Computed values

orthorhombic RbAuH2I4 (I222, No. 23); DFT-PBEsol; transverse acoustic velocity vT in polycrystalline form 1.016 km/s; Debye temperature derived from elastic moduli 105.6 K
triclinic PbCuAgGeS3Se (P1, No. 1); DFT-HSE06; transverse acoustic velocity vT in polycrystalline form 1.410 km/s; Debye temperature derived from elastic moduli 162.5 K
orthorhombic Hf2ZrVZn2Ga2 (C222, No. 21); PET-OMat-S (machine-learned potential); transverse acoustic velocity vT in polycrystalline form 2.237 km/s; Debye temperature derived from elastic moduli 288.3 K
tetragonal BaSr2SnO (P4/mmm, No. 123); DFT (LDA); transverse acoustic velocity vT in polycrystalline form 2.554 km/s; Debye temperature derived from elastic moduli 279.1 K
OsAs4 (C2221); DFT-PBEsol; transverse acoustic velocity vT in polycrystalline form 3.010 km/s; Debye temperature derived from elastic moduli 373.6 K
orthorhombic Ga2TaAsO8 (Cmmm, No. 65); DFT-PBEsol; transverse acoustic velocity vT in polycrystalline form 3.889 km/s; Debye temperature derived from elastic moduli 593.8 K
monoclinic Ag3C3N3TeS2 (Cm, No. 8); PET-MAD-S 1.6 (machine-learned potential); transverse acoustic velocity vT in polycrystalline form 1.168 km/s; Debye temperature derived from elastic moduli 134.9 K
monoclinic RbKTe5 (Cm, No. 8); DFT-r2SCAN; transverse acoustic velocity vT in polycrystalline form 1.290 km/s; Debye temperature derived from elastic moduli 126.1 K
RuIrGa2 (P4/mmm); PET-OMAD-S (machine-learned potential); transverse acoustic velocity vT in polycrystalline form 2.623 km/s; Debye temperature derived from elastic moduli 367.0 K
In5GaAl2O12 (P1); MACE-MPA-0 (machine-learned potential); transverse acoustic velocity vT in polycrystalline form 3.323 km/s; Debye temperature derived from elastic moduli 485.0 K
orthorhombic Li2ZnBr2Cl2 (Cmm2, No. 35); DFT (LDA); transverse acoustic velocity vT in polycrystalline form 1.524 km/s; Debye temperature derived from elastic moduli 179.9 K
orthorhombic Nb2WMo (Pmmm, No. 47); DFT-r2SCAN; transverse acoustic velocity vT in polycrystalline form 2.538 km/s; Debye temperature derived from elastic moduli 332.6 K
Mg3ZnGe2O8 (R-3m); SevenNet-l3i5 (machine-learned potential); transverse acoustic velocity vT in polycrystalline form 4.270 km/s; Debye temperature derived from elastic moduli 646.4 K
monoclinic Cu2HgIn2SeS4 (Cm, No. 8); PET-OMAD-S (machine-learned potential); transverse acoustic velocity vT in polycrystalline form 1.900 km/s; Debye temperature derived from elastic moduli 226.4 K
orthorhombic Hf2SnTiO8 (Cmm2, No. 35); DFT-PBEsol; transverse acoustic velocity vT in polycrystalline form 3.636 km/s; Debye temperature derived from elastic moduli 529.9 K
orthorhombic Ba2Ac2O4IBr (Amm2, No. 38); DFT-PBEsol; transverse acoustic velocity vT in polycrystalline form 1.607 km/s; Debye temperature derived from elastic moduli 181.5 K